Simulation summary

When a gold dopant on a hafnium site (Au_Hf) in ordered Hf₀.₅Zr₀.₅O₂ (No. 7) (polar orthorhombic phase, Hf and Zr in alternate (001) planes, charge 0, spin 1/2, about C1 symmetry, nucleus: Zr with 7 O at 2.02 to 2.26 Å, 2.13 Å from the atom with the most spin) is calculated with hybrid DFT (HSE06) (remark: hardly checked against measurements for such a metal; the isotropic part lacks core polarization), the ⁹¹Zr dipolar hyperfine term T (A∥ = a_iso + 2T) is 0.22 MHz.
We ran PBEsol on HSE06 geometries on a pair made of a gallium dopant on a zirconium site and a nitrogen dopant on an oxygen site (Ga_Zr–N_O) in monoclinic zirconium(IV) oxide (No. 14) (charge +1, spin 1/2, on the O site with 3 Zr at a mean 2.09 Å, about C1 symmetry, nucleus: Zr with 7 O at 2.01 to 2.38 Å and 1 N at 2.95 Å, 2.95 Å from the atom with the most spin) (remark: this charge is never the stable one; the isotropic part lacks core polarization) and found that its ⁹¹Zr dipolar hyperfine term T (A∥ = a_iso + 2T) is -2.33 MHz.
When a pair made of a vacancy on the oxygen sublattice and a vacancy on the silicon sublattice (V_O–V_Si) in zircon-type ZrSiO₄ (charge -3, spin 1/2, about Cs symmetry, nucleus: Zr with 7 O at 2.00 to 2.36 Å, 3.71 Å from the atom with the most spin) is calculated with r2SCAN on HSE06 geometries (remark: hardly checked against measurements for such a metal; the orbital term is left out, and may be large; the isotropic part lacks core polarization; in a test radical the isotropic part was over 25% off the all-electron value), the ⁹¹Zr dipolar hyperfine term T (A∥ = a_iso + 2T) is -7.84 MHz.